First-principles data

MACE-MPA-0 (machine-learned potential) run on HfZr2N3 (Pmmn), (010) slab, 9.2 Å film finished: surface energy = 1.38 J/m2
PBE+D3(BJ) run on InAl2PAs2 (Imm2), (100) slab, 6.1 Å film (remark: doubtful: it includes the strain energy of another functional's geometry) finished: surface energy = 0.93 J/m2
SevenNet-l3i5 (machine-learned potential) run on Pd2LiBi (Fm-3m), (110) slab, 4.6 Å film finished: surface energy = 0.39 J/m2
PBE run on Sr2Pb3 (P4/mbm), (100) surface, 8.4 Å film finished: surface energy = 0.50 J/m2
PET-MAD-S 1.6 (machine-learned potential) run on GaAlN2 (R3m), (11-20) slab, 6.3 Å film finished: surface energy = 2.22 J/m2
PBEsol run on B2 CoAl (Pm-3m), (110) slab, 5.9 Å film (remark: doubtful: it includes the strain energy of another functional's geometry) finished: surface energy = 2.43 J/m2
MACE-MPA-0 (machine-learned potential) run on HgZnSSe (P3m1), (11-20) surface, 6.1 Å film finished: surface energy = 0.17 J/m2
BLYP run on Au2O3 (Fdd2), (010) slab, 6.4 Å film (remark: doubtful: it includes the strain energy of another functional's geometry) finished: surface energy = 1.01 J/m2
PBEsol run on In2GaAl2As5 (Cm), (010) surface, 4.1 Å film finished: surface energy = 0.55 J/m2
MACE-MPA-0 (machine-learned potential) run on Pt, (111) slab, 16.0 Å film finished: surface energy = 1.67 J/m2; vs expt.: Pt (Fm-3m): mean surface energy = 2.28 J/m² (at the melting point)
PBE run on Ga3P2Sb (Imm2), (010) slab, 18.2 Å film finished: surface energy = 0.73 J/m2
optB86b-vdW run on gray antimony (Sb), (10-11) slab, 14.4 Å film (remark: doubtful: it includes the strain energy of another functional's geometry) finished: surface energy = 0.53 J/m2
PBE run on Sr2ZrTiO6 (I4/m), (100) surface, 8.5 Å film finished: surface energy = 0.97 J/m2
PBEsol run on BaPtSi3 (I4mm), (100) slab, 6.6 Å film finished: surface energy = 1.01 J/m2
PBEsol run on Cd3SSe2 (P-3m1), (10-10) surface, 13.6 Å film finished: surface energy = 0.56 J/m2
optB88-vdW run on HfSnO4 (Cmmm), (100) slab, 13.5 Å film finished: surface energy = 1.14 J/m2
SevenNet-l3i5 (machine-learned potential) run on Zn4SSeTe2 (P3m1), (11-20) surface, 4.1 Å film finished: surface energy = 0.14 J/m2
PBE run on YRu2Si2 (I4/mmm), (100) surface, 4.1 Å film (remark: doubtful: it includes the strain energy of another functional's geometry) finished: surface energy = 2.18 J/m2
PBE run on VPtNi (Imm2), (010) slab, 7.3 Å film finished: surface energy = 2.72 J/m2
MACE-MPA-0 (machine-learned potential) run on Hf2Si (I4/mcm), (100) slab, 9.7 Å film finished: surface energy = 2.46 J/m2
PBE run on rock-salt LuS (Fm-3m), (001) surface, 10.6 Å film (remark: doubtful: it includes the strain energy of another functional's geometry) finished: surface energy = 0.54 J/m2
MEAM (force field) run on Pd2Ni3 (Immm), (001) slab, 13.3 Å film finished: surface energy = 1.82 J/m2
PBE run on argutite (GeO2), (001) slab, 4.3 Å film (remark: doubtful: it includes the strain energy of another functional's geometry) finished: surface energy = 2.03 J/m2
PBEsol run on WMo3 (Immm), (010) slab, 6.7 Å film finished: surface energy = 3.33 J/m2
PBE run on rutile IrO2, (110) slab, 6.4 Å film finished: surface energy = 1.41 J/m2
PBE run on Ti3Al (P63/mmc), (0001) surface, 9.2 Å film (remark: doubtful: it includes the strain energy of another functional's geometry) finished: surface energy = 1.99 J/m2
PBEsol run on Sc2PtZn (Fm-3m), (110) surface, 6.9 Å film finished: surface energy = 1.41 J/m2
PBE run on Ru2GeSi (P2_1), (001) slab, 14.5 Å film finished: surface energy = 2.11 J/m2
PET-MAD-S 1.6 (machine-learned potential) run on beta-ZrSi (Cmcm), (010) slab, 19.8 Å film finished: surface energy = 2.02 J/m2
PW91 run on B1 ScN, (001) slab, 8.9 Å film (remark: doubtful: it includes the strain energy of another functional's geometry) finished: surface energy = 1.25 J/m2
MEAM (force field) run on NiPt (P-6m2), (11-20) surface, 6.7 Å film finished: surface energy = 2.01 J/m2
SevenNet-l3i5 (machine-learned potential) run on NaBiTe2 (R-3m), (11-20) slab, 9.0 Å film finished: surface energy = 0.23 J/m2